DFT results

r2SCAN+rVV10 run on rhombohedral SrSn2As2(0001)/orthorhombic NdRhO3(011) interface (remark: this method failed a lab check: work of separation) finished: work of separation per unit area = 1.68 J m-2